Formula  Symmetry  experiment  Functional  Remark  Result
HoReB4 (holmium rhenium boride)  Pbam  -  DFT (r2SCAN)  -  C44 200 GPa; C55 204 GPa; C66 229 GPa
Ca2Sc2Sn2O (calcium scandium tin oxide)  I4/mmm  -  DFT (r2SCAN)  -  C11 129 GPa; C12 52.6 GPa; C13 31.2 GPa; C33 102 GPa; C44 34.8 GPa; C66 74.4 GPa
Y2Zn3In3  Pmmm  -  DFT (r2SCAN)  -  C44 55.7 GPa; C55 50.6 GPa; C66 49.5 GPa
Mn2Ni9Pd  P4/mmm  -  DFT (r2SCAN)  -  C11 268 GPa; C12 160 GPa; C13 155 GPa; C33 269 GPa; C44 131 GPa; C66 139 GPa
AgGaSiS4  I-4  -  DFT (r2SCAN)  -  C16 -1.4 GPa
Ca2InGaO5 (calcium indium gallium oxide)  Cmc2_1  -  DFT (r2SCAN)  -  C11 278 GPa; C12 87.4 GPa; C13 62.2 GPa; C22 227 GPa; C23 98.9 GPa; C33 161 GPa
BaSnB12 (barium tin boride)  Fm-3m  -  DFT (r2SCAN)  -  C11 398 GPa; C12 30.6 GPa; C44 76.3 GPa
Mg2InGa8  P4/mmm  -  DFT (r2SCAN)  -  C11 91.4 GPa; C12 28.9 GPa; C13 42.6 GPa; C33 78.5 GPa; C44 7.3 GPa; C66 16.3 GPa
Ti-Ta-Pt compound TiTaPt2  Cmmm  -  DFT (r2SCAN)  -  C11 421 GPa; C12 163 GPa; C13 88.2 GPa; C22 424 GPa; C23 165 GPa; C33 460 GPa
ZnFeP2O7  P-1  -  r2SCAN+U  -  C44 44.2 GPa; C55 55.1 GPa; C66 65.9 GPa; C14 6.0 GPa; C15 25.2 GPa; C16 1.6 GPa
Sr-Ir-Zn-Ga compound SrIrZn2Ga  P4/mmm  -  DFT (r2SCAN)  -  C11 225 GPa; C12 5.6 GPa; C13 7.0 GPa; C33 268 GPa; C44 2.1 GPa; C66 4.2 GPa
CsCl-type TbZn  -  -  DFT (r2SCAN)  -  C11 92.1 GPa; C12 50.0 GPa; C44 43.5 GPa
Hf2TiNi3PdAs4  Pm  -  DFT (r2SCAN)  -  C46 -0.7 GPa
La4SnSbTe2  P2/m  -  r2SCAN+rVV10  -  C11 93.2 GPa; C12 28.7 GPa; C13 42.6 GPa; C22 96.9 GPa; C23 43.9 GPa; C33 81.5 GPa
Zn2Ni3O8 (zinc nickel oxide)  C2/m  -  r2SCAN+U  -  C46 -16.3 GPa
shandite Rh3Sn2S2  R-3m  -  DFT (r2SCAN)  -  C11 182 GPa; C12 87.7 GPa; C13 76.1 GPa; C33 220 GPa; C44 59.1 GPa; C14 -5.9 GPa
Y-Rh-Zn compound YRhZn  Cmcm  -  DFT (r2SCAN)  -  C44 41.1 GPa; C55 58.9 GPa; C66 41.8 GPa
In-Ga-Sn compound In2Ga6Sn  P-3m1  -  DFT (r2SCAN)  elastically unstable  C11 65.4 GPa; C12 47.6 GPa; C13 35.6 GPa; C33 85.8 GPa; C44 -1.6 GPa; C14 -3.9 GPa
Ba5Sb2P  C2/c  -  r2SCAN+rVV10  -  C44 17.1 GPa; C55 16.4 GPa; C66 12.5 GPa; C15 2.5 GPa; C25 -5.3 GPa; C35 3.6 GPa
Sr2RhAs (strontium rhodium arsenide)  Amm2  -  r2SCAN+rVV10  -  C44 24.9 GPa; C55 18.5 GPa; C66 10.8 GPa
TaNi2Te2S  P21/m  -  r2SCAN+rVV10  -  C44 49.1 GPa; C55 18.9 GPa; C66 22.5 GPa; C15 1.8 GPa; C25 10.3 GPa; C35 31.6 GPa
Ca6Ag16N  Im-3m  -  DFT (r2SCAN)  -  C11 102 GPa; C12 59.8 GPa; C44 33.7 GPa
Rb2PtH4  P42/mnm  -  DFT (r2SCAN)  -  C11 27.6 GPa; C12 11.6 GPa; C13 10.3 GPa; C33 22.6 GPa; C44 6.2 GPa; C66 7.9 GPa
hcp thallium  -  C11 41.9 GPa (hexagonal, single crystal, 298 K), C12 35.4 GPa (hexagonal, single crystal, 298 K, adiabatic), C13 29 GPa (single crystal, 300 K), C33 52.8 GPa (single crystal, 300 K), C44 7.3 GPa (hcp, 300 K)  DFT (r2SCAN)  -  C11 36.0 GPa; C12 29.9 GPa; C13 26.7 GPa; C33 52.0 GPa; C44 7.3 GPa